Simulation summary

| Crystal | Space group | System | Functional | Remark | Site spin magnetisation (Voronoi-cell integration) [electrons] |
|---|---|---|---|---|---|
| 4H-carborundum | P63mc, No. 186 | rhenium at the silicon position (Re_{Si}), 4H polytype, charge 0, spin 1/2, on the hexagonal site of Si, about Cs symmetry, nucleus: Si with 4 C at 1.88 to 1.89 Å, 3.13 Å from the atom with the most spin | PBEsol on HSE06 geometries | a mean over unlike nuclei or directions | 0.019 |
| ferroelectric orthorhombic hafnium(IV) oxide | - | titanium at the hafnium position adjacent to nitrogen at the oxygen position (Ti_{Hf}–N_{O}), charge 0, spin 1/2, on the O site with 3 Hf at a mean 2.10 Å, about C1 symmetry, nucleus: Ti with 1 N at 1.94 Å and 6 O at 2.03 to 2.28 Å, part of the defect, 1.94 Å from the atom with the most spin | PBEsol on HSE06 geometries | this charge is never the stable one; the electron may be partly the host's own | -0.008 |
| rutile germanium(IV) oxide | P42/mnm, No. 136 | cobalt at the germanium position (Co_{Ge}), charge 0, spin 1/2, about D2h symmetry, nucleus: Co with 6 O at 1.87 Å, part of the defect and with the most spin | PBEsol on HSE06 geometries | - | 0.685 |
| wurtzite aluminium nitride | - | oxygen at the nitrogen position adjacent to boron at the aluminum position (O_{N}–B_{Al}), charge 0, spin 1/2, about Cs symmetry, nucleus: Al with 4 N at 1.87 to 1.92 Å, 3.09 Å from the atom with the most spin, mean of 2 alike | r²SCAN on HSE06 geometries | - | 0.012 |